DFT results

monoclinic CsRbHOBr (space group Cm, monoclinic) was studied in SevenNet-l3i5 (machine-learned potential), where its incompressibility equals 10 GPa.